Simulation summary

Q: What does PBEsol give for neutral antisite Sn on the Yb sublattice (Sn_Yb) (11-fold site) in Yb2Sn (#194) (36-atom cell, Sn-rich)?
A: The defect formation energy is -0.30 eV.

Q: What does HSE12s give for a neutral F-site vacancy (V_F) (4-fold site) in orthorhombic calcium difluoride (24-atom cell)?
A: The calculated widest gap near the Fermi level is 7.196 eV, the calculated gap between filled and empty levels is 1.553 eV, the net spin moment of the cell is 1 μB and the largest spin moment on one atom is 0.049 μB.
In the lab, undoped CaF2 (fluorite, Fm-3m) shows a band gap of 12.0 eV.

Q: What does PBEsol give for the (100) surface of SrMgPdGe2 (I-4m2) (8.6 Å film)?
A: The surface energy is 1.04 J/m².

Q: What does HSE06 give for the (100) surface of AgAlO2 (Pna21) (13.4 Å film)?
A: The ionization potential is 6.06 eV.

Task: estimate the r2SCAN result for CoCuO3 (11-20) (#148) (7.2 Å film) (remark: doubtful: the cell isn't fully relaxed).
Answer: density of states within about 0.2 eV of the Fermi level 0.414 states/eV per atom, spin polarisation near the Fermi level -18.42 % and largest spin moment on one atom 1.809 μB

Task: estimate the r2SCAN result for a Bi-for-Se substitution (Bi_Se) in CuAl2AsSe2 (#119) (1 in 10).
Answer: lattice constant a 3.972 Å, lattice constant c 17.15 Å, mean distance from the doped site to its 4 nearest neighbours 2.659 Å and change in volume per atom 2.357 %

Q: What does SevenNet-0 (machine-learned potential) give for V2MnNi3Ga2 (#224)?
A: The transverse speed of sound in a polycrystal is 1.017 km/s and the elastic Debye temperature is 150.8 K.

Q: What does PBEsol give for Ta3VCo2 (#42)?
A: The density of states within about 0.4 eV of the Fermi level is 1.006 states/eV per atom, the highest zone-centre vibration of the computed cell is 345.4 cm⁻¹ and the energy of mixing from Ta2Co and V2Co in the I4/mcm structure is 30.73 meV/atom.

Q: What does PET-MAD-S 1.6 (machine-learned potential) give for Cu4P4As3N5 (#1)?
A: The energy of formation is 0.02 eV per atom.

Task: estimate the LDA result for Ti3WSi4 (#47).
Answer: density of states within about 0.4 eV of the Fermi level 0.610 states/eV per atom

Q: What does r2SCAN give for PtPdIn (#12)?
A: The volume is 16.6 Å³ per atom.

Task: estimate the PBEsol result for the (100) surface of HfTiB4 (I-4m2) (4.8 Å film).
Answer: work function 4.82 eV

Q: What does vdW-DF2 give for a sheet of HfTeSe4 (P2/m) (4 layers)?
A: The electron affinity is 4.98 eV.

Q: What does r2SCAN give for the (001) surface of RhGa4 (P-421c) (6.5 Å film)?
A: The density of states within about 0.2 eV of the Fermi level is 0.475 states/eV per atom.

Task: estimate the GFN1-xTB (tight binding) result for a neutral Te-site vacancy (V_Te) in Zr3SSe4Te (#156) (36-atom cell).
Answer: density of states within about 0.4 eV of the Fermi level 1.430 states/eV per atom

Q: What does MACE-MPA-0 (machine-learned potential) give for Sn4Ge6S2Te5Se3 (#6)?
A: The volume is 28.3 Å³ per atom.